DFT results

| Formula | Space group | Case | Theory | Result |
|---|---|---|---|---|
| triclinic Al₂TaNbN₄O₂ | No. 1 | -0.8% strain applied along the [100] axis | DFT-PBE | longest N–neighbour distance in the first coordination sphere 1.972 Å; mean ε_trans 0.210 % |
| orthorhombic HfZrMo₂N₄ | No. 25 | biaxial ε_∥ = +1%, (001) plane | DFT-r2SCAN | longest N–neighbour distance in the first coordination sphere 2.264 Å; out-of-plane strain ε_⊥ for the (001) orientation -0.634 % |
| In3AlN4 | Cm | -1.5% biaxial strain in the (001) plane | DFT-r2SCAN | longest N–neighbour distance in the first coordination sphere 2.218 Å; out-of-plane strain ε_⊥ for the (001) orientation 1.361 % |
| Y6ScGaN8 | C2/m | -1.5% uniaxial strain along [010] | DFT-PBEsol | longest N–neighbour distance in the first coordination sphere 2.465 Å; mean ε_trans 0.405 % |
| GeSiN2O | Cm | +2% biaxial strain in the (001) plane | DFT-PBEsol | longest N–neighbour distance in the first coordination sphere 1.841 Å; out-of-plane strain ε_⊥ for the (001) orientation -0.598 % |
| orthorhombic GaAlNP | No. 25 | - | DFT-PBE | longest N–neighbour distance in the first coordination sphere 2.094 Å |
| monoclinic In₂GaAl₃N₆ | No. 8 | biaxial ε_∥ = -0.75%, (001) plane | DFT-PBEsol | longest N–neighbour distance in the first coordination sphere 2.155 Å; out-of-plane strain ε_⊥ for the (001) orientation 0.622 % |
| monoclinic Sc₂AlGa₃N₆ | No. 8 | at 6 GPa | DFT-PBE | longest N–neighbour distance in the first coordination sphere 2.188 Å; volume strain ε_V -7.498 % |
| monoclinic ordered Hf₀.₂₅Ti₀.₇₅N | No. 12 | biaxial ε_∥ = +1.5%, (001) plane | DFT-r2SCAN | longest N–neighbour distance in the first coordination sphere 2.207 Å; out-of-plane strain ε_⊥ for the (001) orientation -0.943 % |
| monoclinic SrCu₂N₂ | No. 10 | biaxial ε_∥ = -1.5%, (010) plane | DFT-PBEsol | longest N–neighbour distance in the first coordination sphere 2.028 Å; out-of-plane strain ε_⊥ for the (010) orientation 0.906 % |
| monoclinic ordered Ga₀.₇₅Al₀.₂₅N | No. 8 | +1.2% strain applied along the [001] axis | DFT-PBEsol | longest N–neighbour distance in the first coordination sphere 1.963 Å; mean ε_trans -0.288 % |
| orthorhombic BN | No. 42 | biaxial ε_∥ = -1.5%, (010) plane | rev-vdW-DF2 | longest N–neighbour distance in the first coordination sphere 1.428 Å; out-of-plane strain ε_⊥ for the (010) orientation -0.146 % |
| triclinic ordered Si₂.₂₅Ge₀.₇₅N₄ | No. 1 | biaxial ε_∥ = -1.5%, (100) plane | DFT-PBE | longest N–neighbour distance in the first coordination sphere 1.858 Å; out-of-plane strain ε_⊥ for the (100) orientation 0.906 % |
| ZrNb2N3 | Immm | -1.2% biaxial strain in the (100) plane | DFT-PBE | longest N–neighbour distance in the first coordination sphere 2.297 Å; out-of-plane strain ε_⊥ for the (100) orientation 0.892 % |
| orthorhombic Ta₃N₅ | No. 44 | biaxial ε_∥ = -1.5%, (001) plane | DFT-r2SCAN | longest N–neighbour distance in the first coordination sphere 2.313 Å; out-of-plane strain ε_⊥ for the (001) orientation 0.690 % |
| orthorhombic In₂Al₂N₃P | No. 25 | - | DFT-r2SCAN | longest N–neighbour distance in the first coordination sphere 2.192 Å |